First-principles data

compound	space group	functional	magnetization M [μB per atom]
LaPd5	Cmmm	r2SCAN	0.00
Li2BeI4	Pnma	r2SCAN+rVV10	0.00
Sr2CaBN3	P4/mmm, tetragonal	HSE06	0.00
Ti3Sn2O10	P1, triclinic	r2SCAN	0.00
LaGaTeO6	P-31c, trigonal	r2SCAN	0.00
Hg4CdAs2I4	P21, monoclinic	r2SCAN+rVV10	0.00
Ge2S3	C2/m, monoclinic	r2SCAN+rVV10	0.00
Bi2Te2S	R-3m, rhombohedral	HSE06+D3	0.00
Zn4BeS5	I-4	HSE06	0.00
thortveitite (scandium disilicate)	C2/m, monoclinic	r2SCAN	0.00
Nb2Co3Ge	P63/mmc	r2SCAN	1.06
Rb3InSb2	Ibam, orthorhombic	r2SCAN	0.00